Compound  Space group  System  Functional  Remark  Formation enthalpy [eV per atom]
dihafnium nitride  #136  -  PBEsol  doubtful: it includes the strain energy of another functional's geometry  -1.4
NbTaCN  #156  SL with (m, n) = (2, 2)  rSCAN  -  -0.9
TaNbW4  Cmmm  1 + 1 superlattice  vdW-DF-C09  -  -0.1
germanium carbide  -  sheet  PBE  doubtful: it includes the strain energy of another functional's geometry  0.8
Tl2AuAgO4  #187  -  BLYP  doubtful: it includes the strain energy of another functional's geometry  -0.4
LaSiGe  #119  SL with (m, n) = (1, 1)  PBE+D3  doubtful: it includes the strain energy of another functional's geometry  -0.7
ordered InP0.5Sb0.5  #115  -  r2SCAN  -  -0.3
ordered HgS0.5Se0.5  #156  -  PBE  doubtful: it includes the strain energy of another functional's geometry  -0.2
PdNiGe2  #11  SL with (m, n) = (1, 1)  PBEsol  -  -0.4
PbSnTa2S4  #187  SL with (m, n) = (2, 2)  PBE  doubtful: it includes the strain energy of another functional's geometry  -0.9
GaIn2Se4  -  sheet  r²SCAN+D3(BJ)  doubtful: it includes the strain energy of another functional's geometry  -0.5
Y3SiGeF  #25  SL with (m, n) = (1, 1)  PBE  -  -1.3
NbTaSrLi2O7  #107  SL with (m, n) = (1, 1)  PBEsol  -  -2.8
Ni2CuGe2  #51  -  SevenNet-l3i5 (machine-learned potential)  -  -0.2
ordered MoTe0.5S0.5Se  #160  SL with (m, n) = (1, 1)  r²SCAN+rVV10  doubtful: it includes the strain energy of another functional's geometry  -0.7
CoNiAg2Cu4  P4/nmm  2 + 2 superlattice  SevenNet-0 (machine-learned potential)  -  0.2